Computed values

- the reaction Zn(C2H5)* + H* → Zn* + C2H6* on Ru(0001): rev-vdW-DF2 breaking Zn-C bond distance at the TS 2.20 angstrom, r(C···H) of the newly forming bond in the transition structure 1.63 angstrom, absolute value of the transition-state imaginary frequency, frozen slab 1140 cm⁻¹, transition-state net Bader charge of the adsorbate 0.23 e, ZPE correction to the forward barrier -0.08 eV